DFT results

We ran r2SCAN meta-GGA on Bi2Hf3OsZr3 [P-62m] and found that its D_calc is 11.71 g/cm3, its cohesive energy is 5.84 eV atom⁻¹ and its total DOS at the Fermi energy is 0.808 per eV per atom. We ran r²SCAN+rVV10 on FNbO2 [P-6m2] and found that its total magnetic moment per atom is 0.00 Bohr magnetons per atom. When C2N3NbSc2Ti2 [R-3m] is calculated with DFT (PBEsol), the total magnetic moment per atom is 0.00 Bohr magnetons per atom. We ran r2SCAN meta-GGA on AlAsSeZn [R3m] and found that its average electron effective mass is 0.15 mₑ. When HgSiSr [Imma] is calculated with r2SCAN meta-GGA, the formation energy is -0.50 eV atom⁻¹. We ran r²SCAN+D4 on chalcostibite CuSbS2 [Pnma] and found that its D_calc is 5.04 g/cm3 and its energy relative to competing phases is 3 meV/atom. When CuSbS2 (Pnma) is measured, the density is 4.95 g/cm³ (chalcostibite, natural mineral). When As2CaFeLi [P21/c] is calculated with HSE06 hybrid DFT, the average volume per atom is 20.9 Å³ per atom. When BeH2 [I-42d] (temperature: 300, mass of: Be, mass: 36.0) is calculated with Boltzmann equation in r²SCAN, with Be's mass set to 36, the directionally averaged κL at 300 K from the r2SCAN phonon BTE with one element's mass altered is 18.41 W m-1 K-1, the largest eigenvalue of κ_lat (r2SCAN, phonon BTE, T = 300 K, one element's mass altered) is 18.73 W m-1 K-1, the smallest principal component of the lattice thermal conductivity tensor at 300 K from the Boltzmann transport equation with r²SCAN and a modified mass for one element is 17.77 W m-1 K-1, the κL,max/κL,min at 300 K (r²SCAN, BTE, mass of one element modified) is 1.05, the isotopically pure average lattice thermal conductivity at 300 K (r2SCAN, BTE, one element's mass changed) is 18.41 W m-1 K-1 and the mean fractional linewidth ⟨Γ/ω⟩ at T = 300 K from the phonon BTE (r2SCAN, one element assigned a different mass) is 4.0 %. We ran r2SCAN meta-GGA on CCl2Hg2N2 [P21/c] and found that its optical dielectric constant is 4.17, its frequency of the lowest-lying optic mode at the zone centre is -16 1/cm and its max. Gamma-point phonon frequency (incl. LO/TO splitting) is 2160 1/cm. We ran r2SCAN meta-GGA on BaCaSi [Pnma] and found that its optical dielectric constant is 14.15, its frequency of the lowest-lying optic mode at the zone centre is 51 1/cm and its max. Gamma-point phonon frequency (incl. LO/TO splitting) is 253 1/cm. When BiI2Br [Immm] is calculated with r²SCAN+D4, the total magnetic moment per atom is 0.00 Bohr magnetons per atom. When ordered Fe3Ge0.5Si0.5 [Fm-3m] is calculated with r2SCAN meta-GGA, the average volume per atom is 12.0 Å³ per atom. We ran r²SCAN+rVV10 on Mg2ScTaO6 [R3] and found that its D_calc is 5.65 g/cm3 and its cohesive energy is 6.65 eV atom⁻¹. We ran r²SCAN, for the best-conducting or the mean polarisation on AuCa2In [P4/mmm] and found that its lowest plasmon excitation energy (polarization-averaged or polarized along the best-conducting direction) is 11.04 eV. When Fe7Ge6Sc4 [Im-3m] is calculated with r2SCAN meta-GGA, the calculated Eg is 0.00 eV. We ran r²SCAN+U on ZnFe2GeO6 [R3] and found that its average volume per atom is 10.0 Å³ per atom. We ran PBEsol, Reuss's bound at 300 K on C15 Co2Lu and found that its PBEsol Reuss bulk modulus KR at 300 K is 133.9 GPa. We ran r²SCAN+rVV10 on Ca3HgO4 [P-3m1] and found that its calculated min. direct gap is 3.00 eV. When Mg2N3V [Cc] is calculated with r2SCAN meta-GGA, the D_calc is 3.45 g/cm3, the energy relative to competing phases is 6 meV/atom and the cohesive energy is 4.90 eV atom⁻¹. We ran r2SCAN meta-GGA on CsN2Sb [C2/c] and found that its average volume per atom is 27.1 Å³ per atom. When PON [I212121] is calculated with a calculation of effective masses (r²SCAN on HSE06's structure, without spin-orbit coupling), the smallest principal effective mass of holes is 1.58 mₑ, the largest principal effective mass of holes is 3.34 mₑ, the energy separation to the next band at the valence band maximum is 1.95 eV, the smallest splitting between the lowest and next conduction bands near the conduction band minimum is 0.15 eV and the minimum VB1–VB2 splitting over states near the VBM is 1.72 eV. We ran r²SCAN+rVV10 on BaSe2 [I4/mcm] and found that its formation energy is -1.63 eV atom⁻¹. We ran r2SCAN meta-GGA on CuSrZn [Pnma] and found that its D_calc is 5.42 g/cm3, its energy relative to competing phases is 53 meV/atom, its cohesive energy is 2.51 eV atom⁻¹ and its total DOS at the Fermi energy is 0.50 per eV per atom. When beta-AlNaO2 is calculated with r2SCAN meta-GGA, the optical dielectric constant is 2.49, the minimum optical vibrational frequency is 128 1/cm, the max. Gamma-point phonon frequency (incl. LO/TO splitting) is 923 1/cm and the inverse effective dielectric constant (1/ε∞ − 1/ε_0) is 0.220. We ran r²SCAN+rVV10 on O5SeTi [P212121] and found that its total magnetic moment per atom is 0.00 Bohr magnetons per atom. We ran r2SCAN meta-GGA on Li3In3W2O12 [R3] and found that its total magnetic moment per atom is 0.00 Bohr magnetons per atom. When ordered Hg0.5Zn0.5 [P213] is calculated with r2SCAN meta-GGA, the total magnetic moment per atom is 0.00 Bohr magnetons per atom. When BeCsI3 [R3m] is calculated with DD-RSH-CAM with spin-orbit coupling, the calculated Eg is 5.44 eV. When CdF6Hf [Fm-3m] is calculated with HSE06 hybrid DFT, the average volume per atom is 19.0 Å³ per atom. We ran vdW-DF-cx on SnPo [Pnma] and found that its total magnetic moment per atom is 0.00 Bohr magnetons per atom. We ran r²SCAN+rVV10 on AgZn2InTe4 [I-4] and found that its average volume per atom is 30.6 Å³ per atom. When CdO2Sr [R-3m] is calculated with HSE06 hybrid DFT, the calculated Eg is 3.18 eV.